| Compound | System | Method | Remark | Result |
|---|---|---|---|---|
| SiClF(a) → SiCl(a) + F(a) on Si-terminated C54-TiSi2(111) with 17.6 atoms/nm² of predeposited Si | cell cross-section 1.36 nm^2 | harmonic transition-state theory on rev-vdW-DF2 | this method missed its lab check on clean surfaces' barriers; the surface itself rearranges; the layer rearranges into a lower form than its reference; an adsorbed state may be short-lived; the layer has a lower arrangement that the search missed; the search may have missed a lower arrangement of the layer | 300 °C reverse rate constant per site at unit coverages, log10(k/s⁻¹) 5.6 |
| reaction Zn(Me-amd)(C2H5)* → Zn(Me-amd)* + C2H5* on Cu(111) | Me-amd: N,N'-dimethylacetamidinate | harmonic transition-state theory on rev-vdW-DF2 | this method missed its lab check on barriers; only an estimate, as no saddle converged; a reactant or product has no intact minimum | 300 °C reverse rate constant per site at unit coverages, log10(k/s⁻¹) 9.4 |
| the reaction SiCl2I2* → SiCl2I* + I* on Si-terminated tetragonal WSi2(112) | - | harmonic transition-state theory on rev-vdW-DF2 | this method missed its lab check on barriers | 300 °C reverse rate constant per site at unit coverages, log10(k/s⁻¹) 6.7; base-10 logarithm of the reactive sticking coefficient at 300 °C 0.0 |
| the reaction SiOH* → OH* + Si* on Si-terminated tetragonal MoSi2(112) | - | harmonic transition-state theory on RPBE//rev-vdW-DF2 | - | 300 °C reverse rate constant per site at unit coverages, log10(k/s⁻¹) 1.4 |
| the reaction Mo(Cp)* → Mo* + (Cp)* on Mo(110) precovered with 10.7 O per nm² | 1.12 nm² cell | harmonic transition-state theory on rev-vdW-DF2 | this method missed its lab check on clean surfaces' barriers; the layer rearranges into a higher form than its reference, and a lower one may exist; the layer has a lower arrangement that the search missed; the saddle has no imaginary mode on a rigid slab; DFT didn't follow the whole path | 300 °C reverse rate constant per site at unit coverages, log10(k/s⁻¹) -2.4 |
| the reaction CH3NH2* → CH2NH2* + H* on Al-terminated Al3Ti(110) | - | harmonic transition-state theory on r2SCAN+rVV10//rev-vdW-DF2 | the same calculation in rev-vdW-DF2 missed its lab check on barriers; a lower minimum than the products' lies just after the saddle | 300 °C reverse rate constant per site at unit coverages, log10(k/s⁻¹) 1.9 |
| the reaction Al(Cp)* → Al* + (Cp)* on Al-terminated θ-CuAl2(001) precovered with 10.9 Al per nm² | 1.46 nm² cell | harmonic transition-state theory on r2SCAN+rVV10//rev-vdW-DF2 | the same calculation in rev-vdW-DF2 missed its lab check on clean surfaces' barriers; an adsorbed state may be short-lived | 300 °C reverse rate constant per site at unit coverages, log10(k/s⁻¹) 5.3 |
| CHC* → CH* + C* on Si-terminated CoSi2(111) | - | harmonic transition-state theory on RPBE//rev-vdW-DF2 | the surface itself rearranges | 300 °C reverse rate constant per site at unit coverages, log10(k/s⁻¹) 11.6 |
| decomposition of surface-bound CH3F to surface-bound CH3 and fluorine adatom on Ru(0001) | - | harmonic transition-state theory on RPBE//rev-vdW-DF2 | - | 300 °C reverse rate constant per site at unit coverages, log10(k/s⁻¹) -7.3; base-10 logarithm of the reactive sticking coefficient at 300 °C -16.6 |
| reaction Ir(C2H4)(Cp)* → Ir(C2H4)* + (Cp)* on Ir(211) | - | harmonic transition-state theory on rev-vdW-DF2 | this method missed its lab check on barriers; no saddle, as the path falls straight to the products | 300 °C reverse rate constant per site at unit coverages, log10(k/s⁻¹) 3.3 |
| surface reaction Mo(NH2)(CO)3(ads) → Mo(NH2)(CO)2(ads) + CO(ads) on Mo/N-terminated β-Mo2N(001) | - | harmonic transition-state theory on RPBE//rev-vdW-DF2 | the surface itself rearranges | 300 °C reverse rate constant per site at unit coverages, log10(k/s⁻¹) 2.5 |
| loss of one H atom from adsorbed SiHCH3 to the surface, forming SiCH3* and H*, on Si-terminated TaSi2(10-12) | - | harmonic transition-state theory on r2SCAN+rVV10//rev-vdW-DF2 | the same calculation in rev-vdW-DF2 missed its lab check on barriers | 300 °C reverse rate constant per site at unit coverages, log10(k/s⁻¹) 10.4 |